First-principles data

VMnRuAl [P4mm] / r²SCAN / electronic density of states at the Fermi level N(EF) 0.77 per eV per atom